Q: What does PET-OMAD-S+D3(BJ) (machine-learned potential) give for Al3P2Sb (P3m1, #156)?
A: The Voigt–Reuss–Hill shear modulus is 32.81 GPa, the Young's modulus E in the Hill approximation is 85.61 GPa, the elastic tensor component C11 is 117.5 GPa, the elastic tensor component C12 is 54.08 GPa, the elastic tensor component C13 is 41.97 GPa and the elastic tensor component C33 is 146.5 GPa.